Relaxed structures from a DFT study of a recoiling Te atom in Sb2Te3; tetradymite structure, bonded to 3 Sb, 140-atom cell at 0 K, at r2SCAN+rVV10's lattice, 19° from pointing at a bonded neighbour, on a line that passes 1.0 Å from the Sb atom 2.8 Å ahead

They can include metastable forms, forms that only their symmetry keeps from distorting, and reference structures, such as a clean host or a free molecule. Many lattices were held, and may come from another functional. Learned potentials proposed many of the starting structures, and made any amorphous part.

A supercell after a recoil (56 Sb and 84 Te atoms), relaxed in r2SCAN:
140
Lattice="-10.7144 -8.6604 -10.3616 -6.4286 13.6091 -10.3616 8.5715 -12.3719 -10.3616" pbc="T T T"
Te -6.422 -6.386 -27.409
Te -6.348 -11.154 -24.452
Te -4.241 -14.921 -24.415
Te -8.429 -7.367 -24.385
Te -12.731 -0.064 -24.355
Te -4.112 -7.438 -24.31
Te -10.558 -3.634 -24.315
Te -1.944 -3.907 -24.065
Te -6.299 -3.806 -24.124
Sb -4.204 -12.394 -22.798
Sb -10.43 -0.989 -22.774
Sb -6.323 -8.7 -22.711
Sb -8.505 -4.969 -22.594
Sb -1.992 -1.329 -22.568
Sb -2.008 -8.647 -22.527
Sb -4.153 -5.137 -22.464
Sb -6.159 -1.414 -22.411
Te -2.158 -13.628 -20.798
Te -8.408 -9.916 -20.778
Te -4.222 -17.408 -20.691
Te -4.196 -9.974 -20.714
Te -10.622 -6.221 -20.662
Te -14.892 1.131 -20.687
Te -10.673 1.195 -20.656
Te -2.094 1.191 -20.665
Te -6.366 -6.278 -20.646
Te -1.997 -6.258 -20.586
Te 0.052 -2.585 -20.595
Te -12.714 -2.495 -20.621
Te -8.555 -2.491 -20.618
Te -4.187 -2.541 -20.617
Te -6.41 1.208 -20.639
Te -17.088 4.876 -20.649
Sb -0.096 -14.78 -18.864
Sb -4.322 -14.871 -18.778
Sb -4.175 -7.546 -18.783
Sb 2.264 -3.761 -18.751
Sb 0.065 -0.055 -18.799
Sb -2.199 -18.615 -18.743
Sb -6.331 -11.181 -18.705
Sb -2.055 -11.188 -18.703
Sb 0.147 -7.584 -18.717
Sb -8.493 -7.483 -18.669
Sb -6.44 -3.727 -18.738
Sb -8.51 -0.024 -18.673
Sb -4.301 0.01 -18.734
Sb -14.992 3.564 -18.671
Sb -6.38 3.675 -18.691
Sb -2.1 3.654 -18.719
Sb -10.624 -3.743 -18.65
Sb -12.765 -0.077 -18.643
Sb -10.666 3.661 -18.619
Te -2.238 -16.047 -17.115
Te -10.653 6.156 -17.077
Te 0.049 -12.479 -17.007
Te -4.211 -12.445 -17.027
Te -6.332 -8.757 -17.019
Te -2.05 -8.752 -17.014
Te 2.264 -8.771 -16.981
Te -4.46 -5.153 -16.992
Te 0.334 -5.157 -16.971
Te -8.497 -5.03 -16.97
Te -6.37 -1.282 -16.992
Te 2.178 -1.32 -16.999
Te -2.103 -1.012 -16.965
Te -8.488 2.447 -16.951
Te 0.048 2.433 -17.015
Te -4.229 2.451 -16.998
Te -6.37 6.154 -17.038
Te 1.074 -16.566 -16.886
Te -10.621 -1.306 -16.938
Te -12.789 2.417 -16.942
Sb -2.076 -3.775 -16.115
Te -0.021 -10.063 -13.995
Te -8.539 -10.018 -14.003
Te -4.222 -10.001 -13.984
Te 4.316 -10.011 -14.008
Te -10.679 -6.291 -14.022
Te -6.409 -6.298 -13.973
Te -2.104 -6.28 -13.962
Te 2.233 -6.303 -14.01
Te -8.522 -2.557 -14.015
Te -4.225 -2.521 -13.962
Te 0.07 -2.485 -13.99
Te -10.603 1.213 -14.014
Te -6.324 1.175 -14
Te -2.04 1.304 -13.968
Te -4.176 4.897 -13.997
Te 2.249 -13.756 -13.913
Te -8.459 4.901 -13.944
Te -6.335 8.567 -13.912
Sb -2.249 -11.454 -12.362
Sb -6.401 -11.194 -12.371
Sb 2.243 -3.778 -12.356
Sb 2.136 -11.237 -12.35
Sb 6.469 -11.229 -12.31
Sb 0.057 -7.569 -12.293
Sb -8.522 -7.519 -12.341
Sb 4.316 -7.481 -12.321
Sb -10.689 -3.773 -12.349
Sb -6.415 -3.804 -12.261
Sb -8.504 -0.08 -12.335
Sb -4.165 -0.011 -12.272
Sb 0.127 0.04 -12.313
Sb -6.307 3.631 -12.322
Sb -1.984 3.734 -12.29
Sb -4.145 7.352 -12.262
Sb -4.273 -7.51 -12.235
Sb -2.084 -3.772 -12.207
Sb -6.407 10.991 -12.18
Sb -8.369 7.279 -12.141
Te -2.094 -8.781 -10.357
Te -8.545 -5.022 -10.392
Te 0.103 -5.026 -10.394
Te 4.313 -4.989 -10.416
Te -1.914 -1.215 -10.425
Te -6.376 -8.754 -10.324
Te 2.199 -8.729 -10.339
Te -4.237 -5.002 -10.34
Te -6.325 -1.319 -10.329
Te -8.454 2.372 -10.31
Te -4.157 2.409 -10.305
Te -6.244 6.054 -10.244
Sb -2.066 -6.319 -8.48
Sb -3.985 -2.419 -8.463
Sb -6.557 -6.362 -8.411
Sb 2.207 -6.251 -8.39
Sb 0.247 -2.478 -8.42
Sb -4.079 4.93 -8.366
Sb -6.29 1.204 -8.303
Sb -2.014 1.254 -8.33
Te -1.803 -3.732 -6.806
Te 4.337 -7.462 -6.664
Te 2.258 -3.775 -6.67
Te -4.108 -0.029 -6.684
Te 0.108 -0.09 -6.63
Te -2.036 3.628 -6.575
Te -4.159 7.367 -6.619
Te -4.834 -3.718 -6.102
Te -2.067 -1.368 -3.589

A supercell after a recoil (56 Sb and 84 Te atoms), relaxed in r2SCAN:
140
Lattice="-10.7144 -8.6604 -10.3616 -6.4286 13.6091 -10.3616 8.5715 -12.3719 -10.3616" pbc="T T T"
Te -6.322 -6.23 -27.394
Te -6.389 -11.125 -24.455
Te -4.213 -14.927 -24.384
Te -8.515 -7.431 -24.438
Te -4.178 -7.395 -24.378
Te -10.614 -3.737 -24.353
Te -6.364 -3.72 -24.257
Te -12.68 -0.151 -24.344
Te -1.97 -3.772 -24.125
Sb -10.338 -1.26 -22.764
Sb -4.231 -12.392 -22.742
Sb -6.365 -8.689 -22.737
Sb -2.058 -8.706 -22.678
Sb -8.499 -5.035 -22.666
Sb -4.196 -5.038 -22.567
Sb -6.475 -1.305 -22.566
Sb -1.975 -1.303 -22.446
Te -2.224 -13.584 -20.808
Te -8.479 -9.91 -20.791
Te -4.282 -9.89 -20.784
Te -4.233 -17.38 -20.687
Te -10.668 -6.268 -20.673
Te -6.388 -6.24 -20.672
Te -12.711 -2.552 -20.655
Te -10.612 1.071 -20.691
Te -2.039 -6.269 -20.631
Te -8.518 -2.58 -20.647
Te 0.137 -2.56 -20.563
Te -4.239 -2.526 -20.615
Te -14.884 1.143 -20.634
Te -6.342 1.177 -20.571
Te -2.039 1.213 -20.567
Te -17.057 4.879 -20.63
Sb -4.326 -14.881 -18.765
Sb -0.193 -14.761 -18.779
Sb -6.392 -11.171 -18.764
Sb -2.229 -11.079 -18.77
Sb -10.593 3.495 -18.765
Sb -2.089 -18.612 -18.73
Sb -8.524 -7.486 -18.697
Sb -4.258 -7.464 -18.699
Sb 0.145 -7.483 -18.674
Sb -6.363 -3.8 -18.662
Sb -2.074 -3.765 -18.703
Sb -12.742 -0.104 -18.658
Sb -14.923 3.608 -18.701
Sb -6.318 3.625 -18.681
Sb -2.076 3.696 -18.672
Sb -10.634 -3.844 -18.643
Sb 2.263 -3.816 -18.624
Sb -8.47 -0.124 -18.647
Sb -4.189 -0.05 -18.639
Sb 0.095 -0.045 -18.616
Te -10.564 5.965 -17.153
Te -2.231 -16.063 -17.09
Te -4.271 -12.412 -17.059
Te -0.171 -12.268 -17.084
Te 2.26 -8.784 -16.992
Te -6.372 -8.748 -17.008
Te -2.106 -8.696 -17.026
Te -4.241 -5.019 -16.986
Te 0.121 -5.047 -16.965
Te -2.052 -1.309 -16.955
Te 2.251 -1.306 -16.952
Te -12.736 2.391 -16.999
Te -8.476 2.377 -16.993
Te 0.079 2.449 -16.973
Te -4.206 2.452 -16.952
Te -6.337 6.163 -17.012
Te -8.486 -5.07 -16.947
Te -10.615 -1.362 -16.941
Te -6.339 -1.323 -16.95
Te 1.339 -14.916 -16.407
Te -2.071 -6.277 -14.065
Te 2.229 -6.25 -14.068
Te 0.047 -2.501 -14.074
Te -4.167 -10.075 -14.003
Te -8.492 -10.006 -13.969
Te 4.354 -10.002 -13.955
Te -10.642 -6.28 -13.98
Te -6.389 -6.292 -14.017
Te -8.517 -2.549 -13.993
Te -4.252 -2.527 -14.009
Te -10.623 1.212 -14.022
Te -6.365 1.186 -13.986
Te -2.125 1.206 -14.013
Te -8.466 4.934 -13.959
Te -4.201 4.904 -13.996
Te 0.098 -10.017 -13.927
Te -6.313 8.585 -13.933
Te 2.27 -13.6 -13.65
Sb -4.225 -7.535 -12.385
Sb 0.105 -7.48 -12.371
Sb -2.071 -3.786 -12.363
Sb 2.224 -3.726 -12.394
Sb 0.058 -0.024 -12.387
Sb -6.313 -11.306 -12.318
Sb 6.528 -11.207 -12.283
Sb -8.488 -7.506 -12.269
Sb 4.365 -7.467 -12.326
Sb -10.648 -3.767 -12.297
Sb -6.366 -3.78 -12.293
Sb -8.501 -0.073 -12.276
Sb -4.243 -0.082 -12.277
Sb -6.359 3.632 -12.29
Sb -2.044 3.663 -12.308
Sb -4.111 7.333 -12.288
Sb -6.29 11.036 -12.27
Sb -2.061 -11.211 -12.211
Sb -8.421 7.354 -12.161
Sb 2.256 -11.146 -12.122
Te -6.332 -8.853 -10.398
Te -2.049 -8.82 -10.427
Te -4.176 -5.091 -10.423
Te 0.093 -5.005 -10.387
Te 4.3 -4.96 -10.417
Te -2.026 -1.309 -10.386
Te 2.211 -8.638 -10.26
Te -8.495 -5.003 -10.299
Te -6.361 -1.352 -10.336
Te -8.502 2.411 -10.333
Te -4.211 2.386 -10.293
Te -6.274 6.093 -10.231
Sb -6.339 -6.47 -8.501
Sb -4.037 -2.609 -8.47
Sb -1.989 -6.275 -8.416
Sb 2.208 -6.22 -8.376
Sb 0.183 -2.521 -8.408
Sb -4.114 4.905 -8.418
Sb -2.077 1.145 -8.306
Sb -6.355 1.201 -8.344
Te -1.892 -3.779 -6.759
Te 2.24 -3.731 -6.662
Te -4.203 -0.171 -6.686
Te 4.33 -7.424 -6.634
Te 0.087 -0.11 -6.632
Te -2.062 3.58 -6.606
Te -4.144 7.315 -6.608
Te -5.384 -4.493 -6.548
Te -2.062 -1.348 -3.557
